With PBEsol (partly with r²SCAN force constants) + T-matrix and Boltzmann transport, we obtain for a platinum-on-zinc substitution (PtZn) in rhombohedral indium gallium zinc oxide [R3m] (ordered approximant, q = +2 defect with 2 unpaired e⁻, 1E20 defects/cc, free-carrier scattering not included) (remark: the same calculation in r2SCAN missed its lab check on dopants that give free carriers; the defect's scattering is probably a little low; leaves out scattering by the defect's spin or reorientation; the real, disordered material conducts heat much less well) a mean phonon-defect scattering rate (0.5 THz) of 0.22 ns⁻¹ and a mean phonon-defect scattering rate (1 THz) of 15 ns⁻¹. With r²SCAN + T-matrix and Boltzmann transport, we obtain for Nb on Ga's site in zinc-blende GaAs [F-43m] (charge +1, 1 unpaired electron, no free-carrier scattering, 1e20 defects/cm³) (remark: this method missed its lab check on dopants that give free carriers; the defect's scattering is probably a little low; leaves out scattering by the defect's spin or reorientation; sensitive to a small gap between the defect's levels) a mean phonon-defect scattering rate (0.5 THz) of 0.092 ns⁻¹, a mean phonon-defect scattering rate (1 THz) of 2.2 ns⁻¹, a mean phonon-defect scattering rate (1.5 THz) of 22 ns⁻¹, a mean phonon-defect scattering rate (2 THz) of 89 ns⁻¹, a mean phonon-defect scattering rate (3 THz) of 46 ns⁻¹ and a mean phonon-defect scattering rate (4 THz) of 9.6 ns⁻¹. Calculations on a rhenium-on-carbon substitution (ReC) in zincblende silicon carbide (defect charge +1, 2S = 2, Re in a relaxed off-centre position, n_def = 1×10²⁰ cm⁻³, phonon-carrier scattering not included) with PBEsol (partly with r²SCAN force constants) + T-matrix and Boltzmann transport (remark: the same calculation in r2SCAN missed its lab check on dopants that give free carriers; the defect's scattering is probably a little low; leaves out scattering by the defect's spin or reorientation; from a small supercell, whose images affect the defect strongly) yield a mean phonon-defect scattering rate (2 THz) of 6.4 ns⁻¹, a mean phonon-defect scattering rate (3 THz) of 240 ns⁻¹, a mean phonon-defect scattering rate (4 THz) of 500 ns⁻¹, a mean phonon-defect scattering rate (6 THz) of 95 ns⁻¹, a mean phonon-defect scattering rate (8 THz) of 180 ns⁻¹ and a mean phonon-defect scattering rate (12 THz) of 170 ns⁻¹.